First-principles data

gaseous Cr(OAc)3⁻, quintet, anion of: tris(acetato)chromium
functional: ωB97X-D3(BJ)
Cr Hirshfeld charge: 0.51 e
least positive Hirshfeld charge on one acetato ligand: -0.54 e
most positive Hirshfeld charge on one acetato ligand: -0.44 e
Cr Hirshfeld spin population: 3.73
Hirshfeld spin population on each acetato ligand: 0.09

gaseous Cr(CO)4(CNMe), name: tetracarbonyl(methyl isocyanide)chromium
functional: ωB97X-D3(BJ)
Cr Hirshfeld charge: 0.26 e
least positive net Hirshfeld charge on one coordinated CO: -0.15 e
highest Hirshfeld charge on any carbonyl ligand: -0.08 e
summed Hirshfeld atomic charges of the methyl isocyanide ligand: 0.14 e